Calculated properties

r2SCAN+rVV10 gives a short-circuited Pd(001)/PbTiO3(001)/Pd(001) capacitor with a tetragonal P4mm film (16 cation planes thick, ending in TiO2 below and PbO above, fcc Pd strained to fit the film, abrupt single-domain model, polarized toward the top interface) (remark: not checked against measurements) a zero-field P⊥ of the film-center structure of 85.3 μC/cm2, an electric flux density D at mid-thickness of the film of 84.4 μC/cm2, an εzz at the film center (relative to bulk at the same in-plane lattice) of -0.8 % and a bulk value of the average out-of-plane cation–anion polar shift of 0.41 Å. DFT-r2SCAN predicts that carborundum (SiC) (space group P63mc) (4H phase, sheared along [2-1-10] on (0001), remaining stresses zero) has a Si-C bond length (most elongated bond of this type) under a shear strain of 17.5% of 1.949 Å, a Si-C bond length (most elongated bond of this type) under a shear strain of 21% of 1.963 Å, a Si-C bond length (most elongated bond of this type) under a shear strain of 24.5% of 1.977 Å, a Si-C bond length (most elongated bond of this type) under a shear strain of 28% of 1.990 Å, a Si-C bond length (most elongated bond of this type) under a shear strain of 31.5% of 1.999 Å and a Si-C bond length (most elongated bond of this type) under a shear strain of 33.2% of 2.002 Å. r2SCAN+rVV10 gives yttrium- and gadolinium-doped Pca2_1 HfO2 with the two dopants on 6.25% and 6.25% of the cation sites respectively and 3.12% of the O sites vacant for charge compensation (stress-free, Hf28Y2Gd2O62 SQS supercell, one configuration) (remark: not checked against measurements) a tr(ε∞)/3 of 4.60. DFT-PBEsol predicts that a single Mo adatom on Mg(0001) (remark: the same calculation in r2SCAN+rVV10 missed its lab check on metal adatoms) has an adsorption energy relative to the free atom (negative = bound) of -2.081 eV.